According to r²SCAN, orthorhombic Ag2SiSe3 in Cmc21 has a ΔEf of -0.32 eV/atom. At the r²SCAN level, PuNi3-type YIr3 shows a ΔEf of -0.65 eV/atom. At the optB86b-vdW level, ZrSnSe4 in P-3m1 shows a ΔEf of -0.85 eV/atom. According to r²SCAN, orthorhombic PZT 20/80 (Pb5ZrTi4O15) in Cmm2 has a ΔEf of -2.57 eV/atom. According to r²SCAN, tetragonal HfTe4 in P4/mcc has a ΔEf of -0.58 eV/atom. According to r2SCAN+rVV10, rhombohedral Pd3Ag5 in R-3m has a ΔEf of -0.07 eV/atom. At the HSE06 level, orthorhombic Ba2YInTe5 in Cmc21 shows a ΔEf of -1.53 eV/atom. At the r2SCAN+rVV10 level, orthorhombic SrAg2GeS4 in I222 shows a ΔEf of -0.89 eV/atom. At the r²SCAN level, orthorhombic Y2HfN2 in Immm shows a ΔEf of -1.46 eV/atom. At the HSE06 level, monoclinic Rb2TeS4 in C2/m shows a ΔEf of -0.66 eV/atom. According to r2SCAN+rVV10, monoclinic Sr2NbMoO6 in C2/m has a ΔEf of -2.98 eV/atom. According to r2SCAN+U, trigonal Rb6Mn3Cl14 in P3 has a ΔEf of -1.84 eV/atom. At the r2SCAN+rVV10 level, SrBiO3 in P21/c shows a ΔEf of -2.06 eV/atom. At the r²SCAN level, hexagonal BaAgAs in P63/mmc shows a ΔEf of -0.95 eV/atom. According to r2SCAN+U, monoclinic Na3Cu2FeO6 in C2/m has a ΔEf of -1.30 eV/atom. At the r²SCAN level, orthorhombic BaSrCe2O6 in Pmc21 shows a ΔEf of -3.42 eV/atom.